Task: estimate the DFT-r2SCAN result for Hf3GeCN in P-3m1.
Answer: cell volume per atom 14 Å^3/atom

Task: estimate the DFT-r2SCAN result for Sc8C3OS4 in R-3m.
Answer: cell volume per atom 15 Å^3/atom

Task: estimate the DFT-r2SCAN result for Cu₅Pd₅Ba₂ in No. 47.
Answer: cell volume per atom 18 Å^3/atom

Q: What does DFT-r2SCAN give for TlAlB₂O₆ in No. 148?
A: The cell volume per atom is 10 Å^3/atom.

Task: estimate the DFT-r2SCAN result for LiBaGaO3 in Cmcm.
Answer: cell volume per atom 13 Å^3/atom

Task: estimate the DFT-r2SCAN result for AlAu₅Mn in No. 123.
Answer: cell volume per atom 18 Å^3/atom

Task: estimate the DFT-r2SCAN result for AuCoS₂ in No. 166.
Answer: cell volume per atom 17 Å^3/atom

Q: What does DFT-r2SCAN give for BiAu₄Mg₅ in No. 123?
A: The cell volume per atom is 19 Å^3/atom.

Q: What does r2SCAN+rVV10 give for Rb2Li2US4 in C2/m?
A: The cell volume per atom is 24 Å^3/atom.

Task: estimate the r2SCAN+rVV10 result for CuAg₂RbSe₂ in No. 58.
Answer: cell volume per atom 25 Å^3/atom

Task: estimate the DFT-r2SCAN result for LuAgS2 in I41/amd.
Answer: cell volume per atom 21 Å^3/atom

Q: What does DFT-r2SCAN give for Ga₂La₆C in No. 14?
A: The cell volume per atom is 30 Å^3/atom.